{"formula": "rock-salt ZnO", "sg": "Fm-3m", "case": "-1.5% uniaxial strain along [111]", "experiment": "unstrained ZnO (P63mc): electronic permittivity = 3.7 (optical frequencies); unstrained ZnO (hexagonal, P63mc): size of the birefringence = 0.016 (at 589 nm); unstrained ZnO (zincite, P63mc): refractive index = 2.013 (at 589 nm)", "xc": "r2SCAN+D4", "lowest zone-centre optic mode frequency (negative when imaginary) [1/cm]": 249.5, "average high-frequency dielectric constant": 4.727, "long-wavelength index of refraction (isotropic average)": 2.174, "birefringence Δn (ne − no)": -0.015}
{"formula": "TiGaB", "sg": "P-6m2", "xc": "HSE", "DOS near EF (about ±0.4 eV) [states/eV per atom]": 0.156}
{"formula": "GaN2SnTi4", "sg": "#187", "case": "lattice parameters set to Zr4GaSnN2 values", "xc": "HSE", "DOS near EF (about ±0.2 eV) [states/eV per atom]": 0.502}
{"formula": "Hf2MoS6", "sg": "#148", "xc": "HSE", "remark": "doubtful: it includes the strain energy of another functional's geometry", "ΔHf [eV per atom]": -1.29}
{"formula": "SrPtZn", "sg": "P63/mmc", "case": "on the lattice of BaPtZn", "xc": "SCAN", "remark": "doubtful", "DOS near EF (about ±0.2 eV) [states/eV per atom]": 0.405}
{"formula": "AlB3N4", "sg": "Pm", "case": "-1.5% uniaxial strain along [001], other dimensions held", "xc": "HSE", "computed minimum direct band gap [eV]": 5.007}
{"formula": "Ti3VAl2N2", "sg": "P3m1", "xc": "PET-MAD-S 1.6 (machine-learned potential)", "average volume per atom [Å³/atom]": 12.7}
{"formula": "GaP", "sg": "#187", "experiment": "GaP (phase not stated): band gap = 2.25 eV (298 K, from conductivity slope or optical absorption edge, not stated which)", "xc": "rSCAN", "computed VBM–CBM gap [eV]": 0.00}
{"formula": "Cu2Ge4MoV", "sg": "#99", "xc": "r²SCAN", "average volume per atom [Å³/atom]": 14.2}
{"formula": "Be4CN8Si3", "sg": "#5", "xc": "GGA-PBEsol", "average volume per atom [Å³/atom]": 8.1}
{"formula": "Co2MgMn", "sg": "#123", "xc": "r2SCAN+rVV10", "magnetic moment per atom [μB per atom]": 1.00}
{"formula": "FeGa2Se4", "sg": "#111", "xc": "r²SCAN", "remark": "not the ground state", "average volume per atom [Å³/atom]": 24.2}